Calculated properties

With PBEsol ΔSCF on r2SCAN+rVV10 geometries, we obtain for a surface Ti atom (bonded to 5 N, and to Cl of the adsorbate; level with the adsorbate-free surface's top heavy atom; one of 4 alike) beside intact adsorbed GeCl4 on clean TiN(100) (θ = 0.86 nm⁻²) (remark: its lab check passed, but had no case like this; partly dissociated, with a bond stretched by over 18%) a ΔEB(Ti 2p3/2) relative to the substrate line of 0.23 eV.

With r2SCAN ΔSCF on r2SCAN+rVV10 geometries, we obtain for a Ti atom (in C7H11NTi; bonded to N and 5 C, and to 2 O of the surface) of the adsorbed product of the step O-H* + O-Ti(C5H5)(NMe2)2* → (O)2Ti(C5H5)(NMe2)* + HNMe2 (earlier: TiCp(NMe2)3 binds at O-H and loses NMe2 as HNMe2) on hydroxylated anatase TiO₂(001) slab with 4.7 terminally bound OH per nm² of surface (θ = 0.78 nm⁻²) (remark: its lab check passed, but had no case like this; the real surface's full reconstruction is left out; the product may have lower forms; less sure for a transition metal in a compound) a ΔEB(Ti 2p3/2) relative to the substrate line of -1.59 eV, a Ti 2p3/2 CLS in the initial-state approximation, relative to the substrate peak of -1.65 eV and a ΔBE_final(Ti 2p3/2) vs. substrate peak of 0.06 eV.